Crystal; Symmetry; Case; Functional; Remark; Result
the reaction Rh(EtCp)(chd)* + O* → Rh(cyclo[C(CHCH3)CHCHCHCH])(chd)* + OH* on Rh(111); -; chd: 1,3-cyclohexadiene; optB88-vdW//rev-vdW-DF2; this method puts whole depositions too far uphill; reaction energy (each species adsorbed separately) -1.82 eV
amorphous phase of In-Ga-Zn-O with 5:1:6 cation stoichiometry; -; H on metal at an O vacancy holding one H (charge +1); LAK on r2SCAN geometries; "such values missed their lab check, which had only other elements; a learned potential made the glass; some sites include a lasting rearrangement of the glass"; "size of the quadrupole coupling C_Q of ²H (mean over 12 sites) 0.056 MHz; size of the quadrupole coupling C_Q of ²H (lowest of 12 sites) 0.036 MHz; size of the quadrupole coupling C_Q of ²H (highest of 12 sites) 0.083 MHz; scatter (1σ) of the size of the quadrupole coupling C_Q of ²H (over 12 sites) 0.014 MHz"
a-W36Si54N10; -; melt-quenched, atoms at rest; LDA + Kubo-Greenwood on PBEsol geometries; "the same calculation in r2SCAN missed its lab check on glasses; the true value may be far higher, owing to localization; such Si-rich glasses come out far too low; a learned potential made the glass"; residual resistivity 279 μΩ cm
SiClF_ads → SiCl_ads + F_ads on silicon-terminated NiSi2(111); -; -; optB88-vdW//rev-vdW-DF2; not checked against measurements; reaction energy (each species adsorbed separately) -0.14 eV
the gas-phase reaction CH3CH2SH + SiH(OSiH3)3 → H2 + Si(OSiH3)3(SCH2CH3); -; "second reactant: a molecular model of a hydride; surface modeled: silica"; ωB97X-D3(BJ); -; "activation entropy at 298 K and 1 bar (from separated reactants, singlet path) -202.2 J/(mol K); zero-point contribution to the activation enthalpy (from separated reactants, singlet path) -1.6 kJ/mol"
α-quartz SiO2; P3221; B on Si's site next to N on O's site, charge +1, spin 1/2, about C1 symmetry, nucleus: O with 2 Si at 1.60 to 1.64 Å, 2.88 Å from the atom with the most spin; HSE06; -; "principal ¹⁷O hyperfine value (smallest in size) -1.19 MHz; principal ¹⁷O hyperfine value (middle in size) -1.38 MHz; principal ¹⁷O hyperfine value (largest in size) -5.16 MHz; core-polarization part of the isotropic ¹⁷O hyperfine coupling 0.83 MHz"
RuSi; Pm-3m; free-standing 0.73 nm thick (100) film, 5 atomic layers, both faces Si-terminated; r²SCAN; magnetic here, unlike the bulk, perhaps spuriously; "relaxed interlayer spacing (layers 1 and 2 from the top) 1.454 Å; relaxed interlayer spacing (layers 2 and 3 from the top) 1.467 Å; relaxed interlayer spacing (layers 3 and 4 from the top) 1.467 Å"
the reaction TaH(Cp)* → TaH* + (Cp)* on Si-terminated TaSi2(10-12); -; -; harmonic transition-state theory on optB88-vdW//rev-vdW-DF2; the same calculation in rev-vdW-DF2 missed its lab check on barriers; "log10 of the forward rate constant in s⁻¹ (200 °C) -16.3; log10 of the forward rate constant in s⁻¹ (300 °C) -11.2; log10 of the forward rate constant in s⁻¹ (400 °C) -7.6"